First-principles data

compound, case, functional, result
the reactant complex of the gas-phase abstraction Ti(N(CH3)2)3Cp + CH3 → Ti(CH3NCH2)(N(CH3)2)2Cp + CH4, doublet, ωB97X-D3(BJ), entropy relative to the separated reactants at 298 K and 1 bar -119.6 J/(mol K); Hirshfeld partial charge summed over the first reactant's atoms -0.01 e; net spin population on the first reactant fragment 0.03
product complex of the gas-phase abstraction Pt(MeCp)(CH3)3 + F → Pt(MeCp)(CH2)(CH3)2 + HF, S = 1/2, ωB97X-D3(BJ), entropy relative to the separated reactants at 298 K and 1 bar -118.6 J/(mol K); Hirshfeld partial charge summed over the first reactant's atoms 0.25 e; net spin population on the first reactant fragment 0.95
complex formed between HfI₄ and SiCl₃ prior to the gas-phase abstraction yielding HfI₃ and SiCl₃I, S = 1/2, ωB97X-D3(BJ), entropy relative to the separated reactants at 298 K and 1 bar -172.5 J/(mol K); r_Hf–Si (extra reactant–reactant bond) 3.01 Å; Hf-Si MBO (additional reactant–reactant bond) 0.30; Hirshfeld partial charge summed over the first reactant's atoms 0.06 e; net spin population on the first reactant fragment 0.43
the reactant complex of the gas-phase protolysis TaI5 + CH3SH → Ta(CH3S)I4 + HI, singlet, ωB97X-D3(BJ), entropy relative to the separated reactants at 298 K and 1 bar -162.4 J/(mol K); Hirshfeld partial charge summed over the first reactant's atoms -0.22 e
product complex of the gas-phase protolysis RuCp2 + CH3CH2OH → Ru(CH3CH2O)Cp + CpH, 2S+1 = 1, ωB97X-D3(BJ), entropy relative to the separated reactants at 298 K and 1 bar -161.5 J/(mol K); Hirshfeld partial charge summed over the first reactant's atoms 0.29 e
reactant complex (RC) of the oxidative addition MoCl₄(g) + Cl₂(g) → MoCl₆(g), S = 1, ωB97X-D3(BJ), entropy relative to the separated reactants at 298 K and 1 bar -127.4 J/(mol K); Hirshfeld partial charge summed over the first reactant's atoms -0.17 e; net spin population on the first reactant fragment 1.99